Calculated properties

## (110) CuCl, ligand transfer Cl* + Ga(CH3)3 → CH3* + GaCl(CH3)2, which hands CH3 to a top Cu atom (originally bonded to 3 Cl), surface unit cell of 1.60 nm²
rev-vdW-DF2//r²SCAN+rVV10 results
remark: not checked against measurements; other bonds change too; the product has a lower form; the whole slab distorted, so it may not be the real surface
reaction energy (from the separated reactants to the separated products): 0.74 eV
desorption energy of the gaseous product: 1.11 eV

## aminated (001)-oriented monoclinic HfO2 with surface densities of 3.8 nm⁻² for bridging NH2 and 3.8 nm⁻² for bridging OH, surface N atom (bonded to 2 H, and to C of the adsorbate; 2.0 Å above the adsorbate-free surface's top heavy atom) beside reacted CO2 (turned into CH2NO2 (with NH2 from the slab, on Hf)), adsorption density 0.95 nm⁻²
r²SCAN+rVV10 results
remark: the surface is metastable, as it has a lower form; other products may be lower
shortest bond length N-H: 1.00 Å
longest bond length N-H: 1.01 Å
bond length N-C (to the adsorbate): 1.34 Å

## α-quartz SiO2, As-C pair (As(Si)–C(O)), total magnetization (μB): 0 for q = -1, 1 for q = -2, metastable minimum for q = -1
HSE06 results
remark: it has rearranged away from the named sites; one charge is never the lowest (negative U); the pair isn't bound at some charges
mass-weighted displacement ΔQ between the charge states (-1/-2): 5.53 amu^½ Å
largest displacement of an atom between the charge states (-1/-2): 0.46 Å

## F on S's site in free-standing monolayer MoS2 (2H) under 2% biaxial compression
dielectric-dependent range-separated hybrid r²SCAN results
remark: such values missed their lab check
transition level above valence band (+1/0): 1.53 eV
transition level below conduction band (+1/0): 1.49 eV
transition level relative to the vacuum level (+1/0): -5.05 eV
transition level above valence band (0/-1): 2.57 eV
transition level below conduction band (0/-1): 0.44 eV
transition level relative to the vacuum level (0/-1): -4.00 eV

## Ti substituting for W at the coincidence interface of tetragonal WSi2(110) with Ti-terminated TiN(111), Γ = 1/0.71 atoms/nm², 4:9 interface supercell, twisted by 0.2°, TiN lattice strained 1.2% and 0.4%
r2SCAN results
remark: this method missed its lab check; an idealized interface, with no sites tried inside the TiN; the conductor would break within itself first
Rice-Wang change in the work of separation per solute atom (negative if embrittling) (solute on the WSi2 fracture surface): -0.56 eV
change in the work of separation per area (solute on the WSi2 fracture surface): -0.13 J/m²

## the reactant complex of the gas-phase ligand exchange RhCl3 + SiH2I2 → RhCl2I + SiH2ClI, singlet
r²SCAN-D4//ωB97X-D3(BJ) results
remark: not checked against measurements; a ground state's spin is unsure
enthalpy at 298 K relative to the separated reactants: -86.0 kJ/mol

## clean Cu(100) surface, surface Cu atom (bonded to H and 8 Cu, and to Cl of the adsorbate; 0.1 Å above the adsorbate-free surface's top heavy atom) beside reacted HCl (split into Cl (on Cu) and H (on Cu)), adsorption density 0.99 nm⁻²
r²SCAN on r²SCAN+rVV10 geometries results
remark: other products may be lower
Bader charge of Cu (ground state): 0.20 e
Bader charge of Cu (with the core hole, counting its charge): 0.70 e

## [Ce(H3SiO4)2(OH)(H2O)4] (solvent: water), distorted capped trigonal prismatic, doublet, ligand bound by 2 O, protonated at O ×6; ligand, in any protonation state: silicate
B3LYP-D4/C-PCM with no outer waters results
O-H bond length of the most positive H: 0.970 Å
zero-point energy: 525.8 kJ/mol
coordination number of Ce: 7

## SiH2CH3 on amidinate-precovered (1.3 iPr-amd nm⁻²) Si-terminated CoSi2(111), 1.49 nm² cell, iPr-amd: N,N'-diisopropylacetamidinate
rev-vdW-DF2 results
shortest bond from adsorbate Si to surface Co: 2.36 Å
shortest bond from adsorbate Si to surface Si: 2.83 Å
C-H bond length within the adsorbate: 1.10 Å
C-Si bond length within the adsorbate: 1.91 Å
longest Si-H bond length within the adsorbate: 1.52 Å

## amorphous GaZnO_x (Ga/Zn = 1/2), 10 O atoms (those within 4 Å of the defect) at an O vacancy (charge +2; the missing O was bonded to 2 Ga and 2 Zn; nearest metals Zn at 2.1 Å, Ga at 2.5 Å, Ga at 2.6 Å, Ga at 2.6 Å and Zn at 2.7 Å)
r2SCAN results
remark: not checked against measurements; a learned potential made the glass; without the cell's charged background, about 0.2 eV higher per unit of positive charge
mean initial-state O 1s binding-energy shift (relative to the same atoms without the defect): -0.04 eV

## aqueous oxidation of the Ge-Si bond of Ge(OH)-Si at a corner of a ten-atom cage cut from silicon and capped with H, as on a (111) face, with Si elsewhere (a cluster model of SiGe) by H2O2, stepwise oxidation mechanism, 3 additional explicit waters, etchant concentration 1 mol/L
ωB97M-V/SMD//B3LYP-D4 results
remark: this method missed its lab check
Gibbs energy of the product complex relative to the separated reactants (25 °C): -407.1 kJ/mol

## bilayer of GaSe-type GaInS2 (S-Ga-In-S from the bottom) on GaSe-type GaInS2 (S-In-Ga-S from the bottom) in AbbA BccB stacking, stacking written from the bottom layer up, anion sites capitalized
LDA results
remark: not checked against measurements
computed band gap: 1.61 eV

## Ga_Hf defect near the interface between amorphous HfO2 and the amorphous In3GaZn2O8 beneath it, interface 1, depth 1.9 Å into a-HfO2, 8 oxygen neighbors
HSE06 results
remark: one site in one model
net spin moment (charge state 0): 1 μB
length of the Ga atom's shortest bond, to O (charge state 0): 1.821 Å
intrinsic atomic orbital (IAO) charge of the Ga atom (charge state 0): 1.01 e
largest Hirshfeld spin of one atom, on O (charge state 0): 0.61 μB

## α-Al2O3 [No. 167], Si-vacancy pair (Si(Al)–V(Al)), charge 0, C3 symmetry, atom: the defect's Si, with 6 O as neighbours
RPBE at r²SCAN's lattice results
single-atom (Einstein) wavenumber (stiffest axis, with all other atoms held): 502 cm-1

## wurtzite AlN, Co substitutional on Al (Co(Al)), net charge -2, spin quantum number 1, approx. C1 local symmetry
r²SCAN on HSE06 geometries results
net spin on all the Al atoms: 0.00 electrons
net spin on all the Co atoms: 1.90 electrons
net spin on all the N atoms: 0.10 electrons

## Sb_2 on clean Ge(100)-p(2×2) with buckled dimers, lowest-energy geometry found, no chemical reaction with the support
HSE06+D3(BJ)//r²SCAN+rVV10 results
remark: the same calculation in r2SCAN+rVV10 missed its lab check; may include a change of the surface itself; the intact adatom is only metastable
binding energy per atom against isolated adatoms (positive if bound): 0.64 eV
energy to detach one atom as an isolated adatom: 1.28 eV